We ran B3LYP-D4/C-PCM with no outer waters on [Pb(HO₂)(H₂O₂)(OH)](aq) (distorted trigonal pyramidal, singlet, ligand bound by 1 O and 1 OH, protonated at O ×2 and coordinated O; ligand, in any protonation state: peroxide) and found that its d(Pb–O_ligand) is 2.268 Å, its bond length from Pb to the ligand's OH is 2.697 Å and its Pb–OH distance is 2.270 Å.